Calculated properties

The ligand transfer Cl* + H(Me2amd) → Me2amd* + HCl (Me2amd = N,N'-dimethylacetamidinate), which hands Me2amd to a top Ga atom (originally bonded to 3 N and 2 Cl) on Cl-covered GaN(0001) having three Cl atoms for each four uppermost Ga (1.05 nm² cell) was studied in RPBE//r²SCAN+rVV10 (remark: not checked against measurements; includes a rearrangement after desorption; the polar slab has an unscreened field), where its energy of the desorbed gaseous product relative to its adsorbed state equals -1.33 eV. The etch step (*N)2(*NH)SiCl + HCl(g) + H2O(g) → (*N)(*NH)SiCl2 + *NH + H2O(g) (HCl breaking the Si-N back bond (to *N), with H2O as the proton's relay) on NH2/NH-terminated β-Si3N4(0001) (6.0 NH2/nm², 6.0 NH/nm²) (1.50 nm² cell) was studied in HSE06-D3(BJ)//r²SCAN+rVV10 (remark: not checked against measurements; a better way to the gas may need less), where its energy required to desorb the volatile reaction product equals 0.46 eV. The etch step (*O)2SiF2 + HF(g) + NH3(g) → (*O)SiF3 + *OH + NH3(g) (HF breaking the Si-O back bond, with NH3 as the proton's relay; once the site has reacted with 1 HF) on a-SiO2, surface OH number density = 4.1 per nm² (at a site where one Si atom starts bonded to F at 1.57, F at 1.57, O at 1.61, O at 1.61 Å, 1.45 nm² cell) was studied in rev-vdW-DF2//r²SCAN+rVV10 (remark: not checked against measurements; a better way to the gas may need less; one patch of a glass that a learned potential made; one site of one small amorphous model; the surface is metastable, as it has a lower form), where its energy of the desorbed gaseous product relative to its adsorbed state equals 0.73 eV. Within HSE06-D3(BJ)//r²SCAN+rVV10 with a CCSD(T) cluster correction, the etch step (*Si)(*SiH)2Si• + SF4(g) → (*Si)(*SiH)2SiF + SF3(g) (the dangling bond taking F from SF4) on Si(110), with one H on each top Si atom (1.25 nm² cell) (remark: not checked against measurements; a structure isn't fully relaxed; its electronic state is in doubt) is found to have an energy required to desorb the volatile reaction product of 0.19 eV.